DFT results

Ca2MnPt3Ge4 (space group P-4m2, No. 115)
functional: r²SCAN
electronic density of states N(EF) with SO coupling: 0.41 per eV per atom

PaIrPd2 (space group P4/mmm, No. 123)
functional: r²SCAN
electronic density of states N(EF) with SO coupling: 0.16 per eV per atom

SrScPt2 (space group P4/mmm, No. 123)
functional: r²SCAN
electronic density of states N(EF) with SO coupling: 0.51 per eV per atom

HfTi2 (space group P-62m, No. 189)
functional: r²SCAN
electronic density of states N(EF) with SO coupling: 0.77 per eV per atom
cohesive energy Ec including the spin-orbit interaction: 5.06 eV atom⁻¹

Ni2Pt3Cu4 (space group C2/m)
functional: r²SCAN
electronic density of states N(EF) with SO coupling: 0.65 per eV per atom
cohesive energy Ec including the spin-orbit interaction: 4.55 eV atom⁻¹

Y2AgAu3Al4 (space group P-4m2, No. 115)
functional: r²SCAN
electronic density of states N(EF) with SO coupling: 0.41 per eV per atom

SrZrPt2Ga2 (space group P-3m1, No. 164)
functional: r²SCAN
electronic density of states N(EF) with SO coupling: 0.60 per eV per atom

Mg3SnN (space group Pm-3m, No. 221)
functional: r²SCAN
electronic density of states N(EF) with SO coupling: 0.58 per eV per atom

YPt9In2 (space group P4/mmm, No. 123)
functional: r²SCAN
electronic density of states N(EF) with SO coupling: 0.70 per eV per atom

SrPt2 (space group Fd-3m)
functional: r²SCAN
electronic density of states N(EF) with SO coupling: 0.69 per eV per atom

SrLaPd4Sn2 (space group P-6m2, No. 187)
functional: r²SCAN
electronic density of states N(EF) with SO coupling: 0.54 per eV per atom

Sn6P2TeSe3 (space group C2/m)
functional: r²SCAN+rVV10
electronic density of states N(EF) with SO coupling: 0.38 per eV per atom